Computed values

compound & case & method & remark & result \\
\hline
amorphous InGaZnO$_4$ (a-InGaZnO$_4$) & O atom (bonded to 3 In and 1 Zn at 2.02 to 2.34 Å), quenched structure 5, no defects & HSE06 on r²SCAN geometries & such values missed their lab check; a learned potential made the glass & ¹⁷O quadrupolar coupling constant C_Q 2.32 MHz \\
tetragonal (P42/nmc) HfO2 with La on 12.5% of the cation sites and compensating vacancies on 3.12% of the O sites, with the dopants clustered on neighbouring sites & Hf$_{28}$La$_4$O$_{62}$ cell at its equilibrium lattice parameters & r²SCAN+rVV10 & the tetragonal cell is distorted, and is tetragonal only on average & effective coordination number of lanthanum 7.5; average bond length of La 2.439 Å; effective coordination number of hafnium 6.5; average bond length of Hf 2.131 Å; effective coordination number of oxygen 3.3; average bond length of O 2.149 Å \\